Calculated properties

[DFT-PBEsol] cubic Mo₃Ni in Pm3̄m, cubic: density of states within about 0.2 eV of the Fermi level = 0.811 states/eV per atom, mean Fermi velocity = 5.371 10⁵ m/s, shear modulus (Hill average) = 86.12 GPa, Young's modulus (Hill average) = 232.9 GPa, elastic constant C11 = 313.4 GPa, elastic constant C12 = 237.5 GPa
[RPBE] TaMoCO in P3m1, on the lattice of TaMoCN: density of states within about 0.2 eV of the Fermi level = 0.514 states/eV per atom, mean Fermi velocity = 4.057 10⁵ m/s
[DFT-r2SCAN] TiP-type ZrAs: density of states within about 0.2 eV of the Fermi level = 0.324 states/eV per atom
[DFT-PBE] Ba2RuTaO6 in Fm-3m: density of states within about 0.2 eV of the Fermi level = 0.350 states/eV per atom, spin polarisation near the Fermi level = -80.36 %, largest spin moment on one atom = 0.555 μB
[DFT-PBEsol] tetragonal TaRuAl₂ in I4̄m2, tetragonal: density of states within about 0.2 eV of the Fermi level = 0.451 states/eV per atom, mean Fermi velocity = 4.369 10⁵ m/s, shear modulus (Hill average) = 64.24 GPa, Young's modulus (Hill average) = 173.1 GPa, elastic constant C11 = 247.4 GPa, elastic constant C12 = 158.8 GPa
[DFT-r2SCAN] Heusler YCu₂In in Fm3̄m, cubic: density of states within about 0.2 eV of the Fermi level = 0.313 states/eV per atom, mean Fermi velocity = 7.208 10⁵ m/s
[DFT-PBE] trigonal AuAg₂In in P3̄m1, trigonal: density of states within about 0.2 eV of the Fermi level = 0.287 states/eV per atom, mean Fermi velocity = 10.72 10⁵ m/s, Drude plasma energy (mean over directions) = 8.054 eV, Drude plasma energy (in the basal plane) = 8.383 eV, Drude plasma energy (along c) = 7.352 eV, resistivity times mean free path, ρλ (mean over directions) = 9.733 10⁻¹⁶ Ω m²
[DFT-r2SCAN] Ni3In2S2 in R-3m: density of states within about 0.2 eV of the Fermi level = 0.411 states/eV per atom
[DFT-PBEsol] In5Sn in R32: density of states within about 0.2 eV of the Fermi level = 0.477 states/eV per atom, elastic constant C11 = 56.53 GPa, elastic constant C12 = 49.72 GPa, elastic constant C13 = 34.76 GPa, elastic constant C33 = 59.22 GPa, elastic constant C44 = -1.29 GPa
[WC] tetragonal YRu₂Si₂ in I4/mmm, tetragonal: density of states within about 0.2 eV of the Fermi level = 0.534 states/eV per atom
[optB88-vdW] cubic LuZnSn in F4̄3m, cubic, with the lattice vectors of LuAuSn: density of states within about 0.2 eV of the Fermi level = 0.628 states/eV per atom, mean Fermi velocity = 5.890 10⁵ m/s
[DFT-r2SCAN] CaGaO in P4/nmm, on the lattice of CaGaN: density of states within about 0.2 eV of the Fermi level = 0.245 states/eV per atom, Drude plasma energy (mean over directions) = 6.809 eV, Drude plasma energy (in the basal plane) = 8.076 eV, Drude plasma energy (along c) = 2.939 eV, resistivity times mean free path, ρλ (mean over directions) = 12.96 10⁻¹⁶ Ω m², resistivity times mean free path, ρλ (in the basal plane) = 9.846 10⁻¹⁶ Ω m²
[DFT-r2SCAN] Nb₂AlC MAX phase in P6₃/mmc, hexagonal: density of states within about 0.2 eV of the Fermi level = 0.367 states/eV per atom
[DFT-PBEsol] rhombohedral Ag₂Cd in R3̄m, rhombohedral: density of states within about 0.2 eV of the Fermi level = 0.269 states/eV per atom, Drude plasma energy (mean over directions) = 8.133 eV, Drude plasma energy (in the basal plane) = 7.897 eV, Drude plasma energy (along c) = 8.587 eV, resistivity times mean free path, ρλ (mean over directions) = 10.15 10⁻¹⁶ Ω m², resistivity times mean free path, ρλ (in the basal plane) = 10.42 10⁻¹⁶ Ω m²
[DFT-PBE] Na in Im-3m, -0.5% biaxial strain in the (110) plane: density of states within about 0.2 eV of the Fermi level = 0.456 states/eV per atom, mean Fermi velocity = 10.75 10⁵ m/s, Drude plasma energy (mean over directions) = 6.041 eV, resistivity times mean free path, ρλ (mean over directions) = 13.96 10⁻¹⁶ Ω m² [experiment: unstrained Na (bcc, Im-3m): plasma energy = 5.71 eV (optical)]
[DFT-PBEsol] Ta2PtAl5 in P4/mmm: density of states within about 0.2 eV of the Fermi level = 0.800 states/eV per atom, shear modulus (Hill average) = 62.80 GPa, Young's modulus (Hill average) = 165.6 GPa, elastic constant C11 = 228.5 GPa, elastic constant C12 = 146.3 GPa, elastic constant C13 = 99.97 GPa
[WC] hexagonal BP in P6₃/mmc, hexagonal: density of states within about 0.2 eV of the Fermi level = 0.270 states/eV per atom, mean Fermi velocity = 10.47 10⁵ m/s, energy relative to the zinc blende structure = 1146 meV/atom
[DFT-r2SCAN] beta-brass (CuZn) in Pm3̄m, cubic, (111) in-plane biaxial strain of -2%: density of states within about 0.2 eV of the Fermi level = 0.229 states/eV per atom, mean Fermi velocity = 13.57 10⁵ m/s, Drude plasma energy (mean over directions) = 9.994 eV, Drude plasma energy (in the basal plane) = 10.02 eV, Drude plasma energy (along c) = 9.951 eV, resistivity times mean free path, ρλ (mean over directions) = 7.001 10⁻¹⁶ Ω m²
[WC] tetragonal PtAl in I4₁/amd, tetragonal: density of states within about 0.2 eV of the Fermi level = 0.194 states/eV per atom, mean Fermi velocity = 9.935 10⁵ m/s
[DFT-PBE] tetragonal MoCo₂Al in P4/mmm, tetragonal: density of states within about 0.2 eV of the Fermi level = 0.468 states/eV per atom, mean Fermi velocity = 3.888 10⁵ m/s
[PBEsol+SOC] A15 Ti3Hg in Pm-3n: density of states within about 0.2 eV of the Fermi level = 0.829 states/eV per atom
[DFT-PBE] tetragonal TaCoCuAl in P4mm, tetragonal: density of states within about 0.2 eV of the Fermi level = 0.659 states/eV per atom, mean Fermi velocity = 3.460 10⁵ m/s
[LDA+SOC] YPt2 in Fd-3m: density of states within about 0.2 eV of the Fermi level = 0.511 states/eV per atom
[DFT-PBE] hexagonal LiPt in P6̄m2, hexagonal (remark: doubtful): density of states within about 0.2 eV of the Fermi level = 0.310 states/eV per atom
[WC] CsCl-type AuZn: density of states within about 0.2 eV of the Fermi level = 0.229 states/eV per atom
[RPBE] trigonal AuAg₂Sb in P3m1, trigonal: density of states within about 0.2 eV of the Fermi level = 0.348 states/eV per atom
[DFT-PBEsol] rhombohedral W₃Ta₂ in R3̄m, rhombohedral: density of states within about 0.2 eV of the Fermi level = 0.402 states/eV per atom, Drude plasma energy (mean over directions) = 6.217 eV, Drude plasma energy (in the basal plane) = 6.416 eV, Drude plasma energy (along c) = 5.799 eV, resistivity times mean free path, ρλ (mean over directions) = 10.75 10⁻¹⁶ Ω m², resistivity times mean free path, ρλ (in the basal plane) = 10.20 10⁻¹⁶ Ω m²
[r2SCAN+SOC] hexagonal YGa₂ in P6/mmm, hexagonal: density of states within about 0.2 eV of the Fermi level = 0.355 states/eV per atom, mean Fermi velocity = 6.871 10⁵ m/s
[PW91] BaAlSi in P-6m2: density of states within about 0.2 eV of the Fermi level = 0.564 states/eV per atom, mean Fermi velocity = 4.179 10⁵ m/s
[DFT-r2SCAN] rhombohedral Al₂NP in R3̄m, rhombohedral: density of states within about 0.2 eV of the Fermi level = 0.172 states/eV per atom, mean Fermi velocity = 8.283 10⁵ m/s, Drude plasma energy (mean over directions) = 5.287 eV, Drude plasma energy (in the basal plane) = 5.765 eV, Drude plasma energy (along c) = 4.170 eV, resistivity times mean free path, ρλ (mean over directions) = 15.57 10⁻¹⁶ Ω m²
[LAK] cubic TiSi₂ in Fm3̄m, cubic: density of states within about 0.2 eV of the Fermi level = 1.104 states/eV per atom, mean Fermi velocity = 3.609 10⁵ m/s, energy relative to the Fddd structure = 726.3 meV/atom
[DFT-PBEsol] rhombohedral TaNbMoC₂ in R3m, rhombohedral: density of states within about 0.2 eV of the Fermi level = 0.510 states/eV per atom, shear modulus (Hill average) = 150.8 GPa, Young's modulus (Hill average) = 385.7 GPa, elastic constant C11 = 507.3 GPa, elastic constant C12 = 146.3 GPa, elastic constant C13 = 205.8 GPa